Computed values

At the MACE-MPA-0 (machine-learned potential) level, cubic Ni<sub>2</sub>AgSb (Fm-3m, cubic) shows a longitudinal sound speed in the polycrystalline material of 3.772 km/s, a polycrystalline transverse sound velocity of 1.145 km/s and a Debye temperature Θ<sub>D</sub> from the average sound velocity of 157.3 K.
According to DFT (PBEsol), monoclinic Gd<sub>6</sub>As<sub>2</sub>PSb<sub>3</sub> (C2/m, monoclinic) has a longitudinal sound speed in the polycrystalline material of 4.021 km/s, a polycrystalline transverse sound velocity of 2.320 km/s and a Debye temperature Θ<sub>D</sub> from the average sound velocity of 257.3 K.
According to PET-OMat-S (machine-learned potential), Co4Ti3Mn (Im-3m) has a longitudinal sound speed in the polycrystalline material of 5.973 km/s, a polycrystalline transverse sound velocity of 3.260 km/s and a Debye temperature Θ<sub>D</sub> from the average sound velocity of 461.6 K.
At the SevenNet-l3i5 (machine-learned potential) level, cubic La<sub>2</sub>CuGe (Fm-3m, cubic) shows a longitudinal sound speed in the polycrystalline material of 3.477 km/s, a polycrystalline transverse sound velocity of 1.557 km/s and a Debye temperature Θ<sub>D</sub> from the average sound velocity of 177.7 K.
According to HSE06 hybrid DFT, NbMo4Si (Amm2) has a longitudinal sound speed in the polycrystalline material of 6.270 km/s, a polycrystalline transverse sound velocity of 2.990 km/s and a Debye temperature Θ<sub>D</sub> from the average sound velocity of 404.1 K.
At the PET-OMAD-S (machine-learned potential) level, In4P2NSb (Pmm2) shows a longitudinal sound speed in the polycrystalline material of 4.258 km/s, a polycrystalline transverse sound velocity of 2.235 km/s and a Debye temperature Θ<sub>D</sub> from the average sound velocity of 257.2 K.
According to HSE06 hybrid DFT, orthorhombic Ti<sub>3</sub>MoW<sub>2</sub>Ge<sub>2</sub>Si (Amm2, orthorhombic) has a longitudinal sound speed in the polycrystalline material of 5.848 km/s, a polycrystalline transverse sound velocity of 3.115 km/s and a Debye temperature Θ<sub>D</sub> from the average sound velocity of 417.6 K.
According to DFT (PBEsol), monoclinic V<sub>10</sub>InGa (C2/m, monoclinic) has a longitudinal sound speed in the polycrystalline material of 6.242 km/s, a polycrystalline transverse sound velocity of 3.184 km/s and a Debye temperature Θ<sub>D</sub> from the average sound velocity of 444.5 K.
According to PET-OMat-S (machine-learned potential), cubic HfMnIrRh (F-43m, cubic) has a longitudinal sound speed in the polycrystalline material of 4.278 km/s, a polycrystalline transverse sound velocity of 2.011 km/s and a Debye temperature Θ<sub>D</sub> from the average sound velocity of 268.2 K.
According to SevenNet-0 (machine-learned potential), cubic Sr<sub>4</sub>As (Pm-3m, cubic) has a longitudinal sound speed in the polycrystalline material of 3.455 km/s, a polycrystalline transverse sound velocity of 1.722 km/s and a Debye temperature Θ<sub>D</sub> from the average sound velocity of 158.0 K.
At the DFT (PBEsol) level, orthorhombic HfWGa (Imma, orthorhombic) shows a longitudinal sound speed in the polycrystalline material of 4.718 km/s, a polycrystalline transverse sound velocity of 2.623 km/s and a Debye temperature Θ<sub>D</sub> from the average sound velocity of 338.0 K.
At the PET-OMAD-S (machine-learned potential) level, Ta3Mo5 (Im-3m) shows a longitudinal sound speed in the polycrystalline material of 4.963 km/s, a polycrystalline transverse sound velocity of 2.332 km/s and a Debye temperature Θ<sub>D</sub> from the average sound velocity of 309.7 K.
At the DFT (PBEsol) level, orthorhombic Mn<sub>4</sub>Fe<sub>3</sub>Ni (Fmm2, orthorhombic) shows a longitudinal sound speed in the polycrystalline material of 7.652 km/s, a polycrystalline transverse sound velocity of 4.320 km/s and a Debye temperature Θ<sub>D</sub> from the average sound velocity of 662.0 K.
At the DFT (PBEsol) level, cubic NaLiAgP (F-43m, cubic) shows a longitudinal sound speed in the polycrystalline material of 4.405 km/s, a polycrystalline transverse sound velocity of 2.199 km/s and a Debye temperature Θ<sub>D</sub> from the average sound velocity of 291.9 K.
At the PET-OMat-S (machine-learned potential) level, cubic LaYHgZn (F-43m, cubic) shows a longitudinal sound speed in the polycrystalline material of 3.145 km/s, a polycrystalline transverse sound velocity of 1.595 km/s and a Debye temperature Θ<sub>D</sub> from the average sound velocity of 178.1 K.
According to r2SCAN meta-GGA, monoclinic Ga<sub>2</sub>AlP<sub>2</sub>As (Cm, monoclinic) has a longitudinal sound speed in the polycrystalline material of 6.223 km/s, a polycrystalline transverse sound velocity of 3.631 km/s and a Debye temperature Θ<sub>D</sub> from the average sound velocity of 433.7 K.
According to PET-OMat-S+D3(BJ) (machine-learned potential), cubic Ba<sub>2</sub>HfPdO<sub>6</sub> (Fm-3m, cubic) has a longitudinal sound speed in the polycrystalline material of 5.994 km/s, a polycrystalline transverse sound velocity of 3.486 km/s and a Debye temperature Θ<sub>D</sub> from the average sound velocity of 480.9 K.
According to DFT (PBEsol), monoclinic TiNbTa<sub>4</sub>C<sub>6</sub> (C2/m, monoclinic) has a longitudinal sound speed in the polycrystalline material of 7.237 km/s, a polycrystalline transverse sound velocity of 4.339 km/s and a Debye temperature Θ<sub>D</sub> from the average sound velocity of 646.7 K.
According to DFT (PBEsol), orthorhombic Ca<sub>4</sub>AsPF<sub>2</sub> (Pmm2, orthorhombic) has a longitudinal sound speed in the polycrystalline material of 5.796 km/s, a polycrystalline transverse sound velocity of 3.297 km/s and a Debye temperature Θ<sub>D</sub> from the average sound velocity of 393.9 K.
At the DFT (PBEsol) level, orthorhombic In<sub>2</sub>AlAs<sub>3</sub> (C222<sub>1</sub>, orthorhombic) shows a longitudinal sound speed in the polycrystalline material of 4.469 km/s, a polycrystalline transverse sound velocity of 2.450 km/s and a Debye temperature Θ<sub>D</sub> from the average sound velocity of 273.8 K.
According to PET-OMAD-S (machine-learned potential), TaSn (P213) has a longitudinal sound speed in the polycrystalline material of 3.870 km/s, a polycrystalline transverse sound velocity of 1.511 km/s and a Debye temperature Θ<sub>D</sub> from the average sound velocity of 189.4 K.
At the DFT-LDA level, rhombohedral Mg<sub>2</sub>SnSiO<sub>6</sub> (R3, rhombohedral) shows a longitudinal sound speed in the polycrystalline material of 7.993 km/s, a polycrystalline transverse sound velocity of 4.550 km/s and a Debye temperature Θ<sub>D</sub> from the average sound velocity of 705.7 K.
According to MACE-MPA-0 (machine-learned potential), cubic AlNbO<sub>4</sub> (F-43m, cubic) has a longitudinal sound speed in the polycrystalline material of 7.067 km/s, a polycrystalline transverse sound velocity of 2.879 km/s and a Debye temperature Θ<sub>D</sub> from the average sound velocity of 334.6 K.
At the PET-OMAD-S (machine-learned potential) level, LiZrPdIn (F-43m) shows a longitudinal sound speed in the polycrystalline material of 4.702 km/s, a polycrystalline transverse sound velocity of 2.509 km/s and a Debye temperature Θ<sub>D</sub> from the average sound velocity of 324.9 K.